Simulation summary

r²SCAN+rVV10 predicts that the etch step (*Si)2SiF2 + F2(g) → (*Si)SiF3 + *SiF (F2 breaking the Si-Si back bond; once the site has reacted with 1 HF) on Si(111) with every top Si atom bearing a single H (simulation cell with a 1.15 nm² cross-section parallel to the surface) (remark: a ligand bridges two atoms, which the equation doesn't show; other bonds change too) has a ZPVE correction to ΔE_rxn (product relative to separated reactants) of 0.06 eV.